Task: estimate the r2SCAN+rVV10 result for Cs10Rb2TiPb5Sn3S4 (space group P21/m).
Answer: compression modulus 14 GPa

Q: What does r2SCAN+U give for Cs3Na2Mn2F9 (space group I4/mmm)?
A: The computed E_gap is 4.80 eV.

Q: What does r2SCAN give for Ag3BiFe4O12(211) surface (space group Im-3)?
A: The E_surf is 0.91 J m⁻².

Task: estimate the r2SCAN+rVV10 result for AgGaSnO2 (space group P1).
Answer: ρ 7.56 g/cm³ and E_compound − E_competing phases 61 meV atom⁻¹

Q: What does r2SCAN+U fit to orders give for Fe2AlO4 (space group Imma) (transition: Néel)?
A: The Weiss constant from a fit to ordered spin states is 138 K.

Task: estimate the PBEsol result for Cr2FeP3 (space group Pnma).
Answer: compression modulus 213 GPa

Q: What does r2SCAN+rVV10 give for NiAlAsSe (space group P4/nmm)?
A: The ρ is 5.55 g/cm³, the E_compound − E_competing phases is 303 meV atom⁻¹, the cohesion energy is 3.96 eV atom⁻¹ and the density of states at the Fermi energy is 0.33 per eV per atom.

Q: What does r2SCAN give for GaGe3N5 (space group P1)?
A: The volume is 12.2 Å³ per atom.

Q: What does r2SCAN give for the (111) surface of CsK2P (space group Fm-3m) (remark: may be polar)?
A: The E_surf is 0.30 J m⁻².

Q: What does r2SCAN give for BaCu4O5 (space group P4/m)?
A: The enthalpy of formation is -1.17 eV atom⁻¹.

Task: estimate the r2SCAN+rVV10 result for IrP2O5 (space group C2/c) (remark: the magnetic order is undecided).
Answer: highest magnetic moment on any atom 0.31 μ_B, saturation magnetization 0.00 T, spin polarization ratio at the Fermi energy (absolute value) 0.00 % and FM stabilisation energy against the most favourable competing order -2 meV per magnetic atom

Q: What does r2SCAN+U+rVV10 give for FeReF7 (space group C2/m)?
A: The total magnetic moment per atom is 0.00 Bohr magnetons per atom.

Task: estimate the r2SCAN result for AlAsO4 (space group P-421m).
Answer: enthalpy of formation -2.15 eV atom⁻¹
When AlAsO4 (P3121) is measured, the formation enthalpy is -1431.1 kJ/mol (298.15 K).

Task: estimate the r2SCAN result for Fe4In4Th8As3PO20 (space group P4mm).
Answer: compression modulus 136 GPa

Q: What does r2SCAN+rVV10 give for SbAsTe3 (space group C2/m)?
A: The ρ is 6.19 g/cm³ and the cohesion energy is 2.74 eV atom⁻¹.

Task: estimate the r2SCAN+rVV10 result for ZnAlPO (space group P1).
Answer: ρ 3.81 g/cm³, E_compound − E_competing phases 130 meV atom⁻¹ and cohesion energy 4.46 eV atom⁻¹

Task: estimate the r2SCAN result for Mn6Cu3Ga (space group P4mm).
Answer: volume 13.5 Å³ per atom

Q: What does r2SCAN+U give for RuVO4 (space group I41md)?
A: The highest magnetic moment on any atom is 0.97 μ_B, the saturation magnetization is 0.20 T, the spin polarization ratio at the Fermi energy (absolute value) is 46 % and the FM stabilisation energy against the most favourable competing order is -43.3 meV per magnetic atom.

Q: What does r2SCAN+U+rVV10 give for K4W2OCl10 (space group I4/mmm)?
A: The shear modulus is 11 GPa and the modulus of elasticity is 27 GPa.

Q: What does LDA give for MnIr4Ga (space group P-3m1)?
A: The spin-spiral wave vector magnitude q from the generalized Bloch theorem is 882 ° per nm.

Q: What does r2SCAN+DMFT at 600 K with J = 0.2 eV and a fixed double counting give for VSi2N4 (space group P63/mmc) (j: 0.2, double counting: fixed, bands: r2scan, kelvin: 600)?
A: The DMFT magnetic-ion character of the band-edge states (lesser of the two edge values, 0 if there is no gap or a broad band defines it) is 0.00 %.

Q: What does r2SCAN give for Na6WO6 (space group R-3)?
A: The enthalpy of formation is -1.98 eV atom⁻¹.

Q: What does G0W0 with the Wannier-Mott model (from r2SCAN) give for LiInSnP2S (space group Pca21) (remark: with the binding by the Wannier-Mott model)?
A: The computed G0W0+BSE optical gap is 2.38 eV and the lowest direct exciton energy (G0W0+BSE) is 2.38 eV.

Task: estimate the r2SCAN+U+rVV10 result for TiTa2O6 (space group P42/mnm).
Answer: total magnetic moment per atom 0.00 Bohr magnetons per atom

Q: What does r2SCAN give for Ca2TaWO6(100) surface (space group P21/c)?
A: The E_surf is 1.43 J m⁻².

Task: estimate the r2SCAN result for BaNi3Se4 (space group Cm).
Answer: total magnetic moment per atom 0.00 Bohr magnetons per atom

Q: What does r2SCAN give for BaGaSe2 (space group C2/m)?
A: The enthalpy of formation is -1.53 eV atom⁻¹.

Q: What does HSE06 give for PbMg2O4 (space group Pnma)?
A: The computed minimum direct energy gap is 2.18 eV.

Q: What does r2SCAN give for the (312) surface of W4Tc (space group I4/m)?
A: The electron work function is 4.36 eV.

Task: estimate the r2SCAN result for Tl2Ca2O5 (space group Cmcm).
Answer: total magnetic moment per atom 0.00 Bohr magnetons per atom

Task: estimate the r2SCAN+rVV10 result for YNiTiS5 (space group P-1).
Answer: volume 19.6 Å³ per atom

Q: What does r2SCAN give for Ga6AlAs7 (space group R3m)?
A: The shear modulus is 47 GPa and the modulus of elasticity is 117 GPa.